Calculated properties

crystal, case, functional, remark, nuclear quadrupole coupling constant C_Q of ¹⁷O [MHz]
InGaZnO4 in a low-density amorphous state at 4.75 g/cm³, "O atom (bonded to 1 In, 1 Ga and 2 Zn; 3.10 Å from the defect) at an O vacancy holding one H (charge +1; as H on metal; the missing O was bonded to 3 In; nearest metals In at 1.9 Å, In at 2.1 Å, In at 2.1 Å, Zn at 3.2 Å and Zn at 3.4 Å)", HSE06 on r2SCAN geometries, such values missed their lab check; a learned potential made the glass, 3.93
amorphous Ga2O3, "O atom (bonded to 3 Ga; 2.65 Å from the defect) at an O vacancy holding one H (charge -1; as H on metal; the missing O was bonded to 3 Ga; nearest metals Ga at 1.7 Å, Ga at 1.9 Å, Ga at 2.2 Å, Ga at 2.7 Å and Ga at 3.2 Å)", HSE06 on r2SCAN geometries, "such values missed their lab check; a learned potential made the glass; metals trap two of the electrons, and in HSE06 such forms are almost never as stable as charge +1", 5.47
amorphous oxide with a metal composition of In:Ga:Zn = 5:1:3, "O atom (bonded to 4 In at 2.13 to 2.28 Å), quenched structure 4, no defects", LAK on r2SCAN geometries, such values missed their lab check; a learned potential made the glass, -0.96
amorphous indium-zinc oxide (1:3 In:Zn), "O atom (bonded to 4 Zn; 3.89 Å from the defect) at interstitial H (charge +1; as a hydroxyl; nearest metals Zn at 2.4 Å, Zn at 2.4 Å, Zn at 2.5 Å, Zn at 2.9 Å and Zn at 2.9 Å)", HSE06 on r2SCAN geometries, "such values missed their lab check; a learned potential made the glass; the sign means little, as η is near 1", -1.91
amorphous In-Ga-Zn oxide (In:Ga:Zn = 1:3:6), "O atom (bonded to 2 Ga and 2 Zn at 1.90 to 2.20 Å), defect-free, quenched sample 2", LAK on r2SCAN geometries, such values missed their lab check; a learned potential made the glass, 3.04
amorphous oxide with a metal composition of In:Ga:Zn = 2:1:1, "O atom (bonded to 2 In, 1 Ga and 1 Zn; 2.89 Å from the defect) at interstitial H (charge -1; as H on metal; nearest metals Ga at 1.8 Å, In at 2.0 Å, Zn at 2.5 Å, In at 3.1 Å and Ga at 3.2 Å)", LAK on r2SCAN geometries, such values missed their lab check; a learned potential made the glass; usually not the lowest form at this charge, -2.75
amorphous In2O3, "O atom (bonded to 3 In; 2.35 Å from the defect) at an O vacancy holding two H (charge +2; as one H on metal and a hydroxyl; the missing O was bonded to 4 In; nearest metals In at 2.0 Å, In at 2.1 Å, In at 2.7 Å, In at 2.8 Å and In at 3.8 Å)", LAK on r2SCAN geometries, such values missed their lab check; a learned potential made the glass, 3.17